Simulation summary

SiC (space group No. 186) (6H, (0001)[11̄00] shear, all other stress components relaxed) was studied in DFT (r2SCAN) (remark: this method missed its lab check; the crystal gives way abruptly), where its ideal shear strength (first maximum of the true stress) equals 32.9 GPa.
Within PBE0-D4//rev-vdW-DF2, gaseous AlC7H23N2Si2 in the saturated vapor over solid Al2(hmds)2(Me)2(NH2)2 (hypothetical molecular crystal built by substitution into the Ga analogue's structure, P21/c, 2 f.u. per primitive cell) (remark: the same calculation in rev-vdW-DF2 missed its lab check on differences between like compounds; melting and decomposition are ignored; this method overstates metal-organics' vapor pressures, on average over tenfold; a very soft mode may overstate the entropy and pressure) is found to have a mole fraction at T(P_vap = 1 Torr) of 4.4e-08.